compound & space group & system & method & remark & heat of formation [eV atom⁻¹] \\
\hline
Co$_2$PtCu$_8$ & C2/m & - & GGA-PBEsol & - & 0.05 \\
LiMgPdSn & P4$_2$22 & - & PET-OMat-S (machine-learned potential) & - & -0.52 \\
MnFe5Co2 & I4/mmm & - & PET-OMat-S (machine-learned potential) & - & 0.01 \\
PbZn$_7$O$_8$ & P3m1 & - & vdW-DF-cx & doubtful: it includes the strain energy of another functional's geometry & -1.49 \\
KLaNb2O6 & I-42m & - & DFT-LDA & - & -3.15 \\
ordered Ga$_{0.75}$Al$_{0.25}$N & Cm & - & LAK & - & -0.92 \\
PtPd3Ge4 & Pm & - & GGA-PBEsol & - & -0.52 \\
Na$_2$MgHgF$_6$ & R3 & R3 configuration, 50% heteroatomic pairs & r2SCAN meta-GGA & - & -2.82 \\